Calculations on Pt migration by the interstitial mechanism in IrO2 [P42/mnm] with r²SCAN (remark: a structure wasn't relaxed in its final electronic state) yield a Bader charge on Pt in the most stable configuration of 0.69 e, a magnetic moment of Pt in the lowest-energy state of 0 μB, a ground-state relaxation volume of 13.1 Å3, a shortest Pt–O interatomic distance in the most stable configuration of 1.95 angstrom and a shortest Pt–Ir interatomic distance in the most stable configuration of 2.45 angstrom.
With r2SCAN on r2SCAN+rVV10 geometries, we obtain for a surface Pt atom (bonded to 9 Pt, and to W of the adsorbate; 0.3 Å above the adsorbate-free surface's top heavy atom) beside the adsorbed product of the step WF6 → WF5* + F* on clean Pt(111) (adsorption density 0.94 nm⁻²) (remark: the program warned about the relaxation's electronic state; the product may have lower forms) an initial-state Bader charge of Pt (no core hole) of -0.32 e and a Pt Bader charge (core-hole state, incl. hole charge) of -0.26 e.